Simulation summary

Compound, Space group, Functional, Remark, ΔEf [eV per atom]
BeMnO4Zn2, I-42m, MS0, doubtful: it includes the strain energy of another functional's geometry, -1.9